compound, case, theory, remark, result
beta-gallium oxide, "F(O)–Li(Ga) pair, charge +2, spin 3/2, on the Ga site with 4 O at a mean 1.84 Å and the O site with 4 Ga at a mean 2.01 Å, about Cs symmetry, nucleus: Ga with 6 O at 1.93 to 2.06 Å, 4.4 Å from the atom with the most spin, mean of 2 alike", PBEsol on HSE06 geometries, "the ground state is unsure; the sign means little, as η is near 1", CQ(⁶⁹Ga) 10.2 MHz
gallium nitride, "B(Ga)–Mg(Ga) pair, charge 0, spin 1/2, about C1 symmetry, nucleus: Ga with 4 N at 1.93 to 1.96 Å, 3.5 Å from the atom with the most spin", r2SCAN on HSE06 geometries, -, CQ(⁶⁹Ga) 3.77 MHz; net unpaired spin inside the atomic Voronoi polyhedron -0.002 electrons